DFT results

With HISS, we obtain for missing O atom with H added, near the boundary of amorphous Al2O3 on amorphous InGa3Zn2O8 (at a depth of 2.0 Å in amorphous Al2O3 from interface 1) (remark: one site in one model; includes a wider rearrangement of the stack; an unsure charge correction; a lower structure may be missing; the passivant doesn't stay bonded at the defect; not checked against measurements) an energy required to remove the H atom to a free atom, with the Fermi level at the VBM of amorphous InGa3Zn2O8 of 7.16 eV, an E_b(H) at E_F = midgap of a-InGa3Zn2O8 (vs. free H atom, E_b > 0 means bound) of 5.25 eV and a binding energy of H relative to a free H atom (positive if bound), Fermi level at the CBM of amorphous InGa3Zn2O8 of 3.35 eV.
With optB88-vdW//rev-vdW-DF2, we obtain for the surface reaction Mo(NH)F4(ads) → MoNF4(ads) + H(ads) on the Mo/N-terminated (001) plane of β-Mo2N (remark: the same calculation in rev-vdW-DF2 missed its lab check) an activation energy from the adsorbed reactant of 1.38 eV.
With r2SCAN+rVV10, we obtain for the reaction N-H* + HfCl4 → N-HfCl3* + HCl at a full inhibitor layer of butanoic acid (bound by nPrCOOH + NH2* → C4H7O2* + NH3; 4.3 per nm²), less one molecule per cell, on amorphous Si3N4, surface groups: 4.3 NH2/nm² + 4.3 NH/nm² (1.16 nm² of surface per supercell) (remark: one patch of a glass that a learned potential made; the slab has a lower form) a r‡(Hf–N) for the reacting atoms of 2.10 Å, a reacting N-H distance at the transition state (shorter of two) of 1.36 Å, a longer of the two N-H distances involved in the reaction at the transition state of 4.92 Å, a r‡(Hf–Cl) for the reacting atoms of 3.59 Å and a r‡(H–Cl) for the reacting atoms of 1.55 Å.
Calculations on an O atom (bonded to 4 In; 2.69 Å from the defect) at an O vacancy (charge +2; the missing O was bonded to 4 In; nearest metals In at 2.3 Å, In at 2.3 Å, In at 2.5 Å, In at 2.6 Å and Ga at 3.7 Å) in amorphous mixed oxide of indium, gallium and zinc in the atomic proportions 4:1:1 with r2SCAN meta-GGA (remark: not checked against measurements; a learned potential made the glass; without the cell's charged background, about 0.2 eV higher per unit of positive charge; with the core hole its sign may differ) yield an initial-state O 1s core-level binding energy shift relative to the O average in the defect-free film of 0.13 eV and a ΔE_B(O 1s, initial state) with respect to the same site in the defect-free cell of 0.56 eV.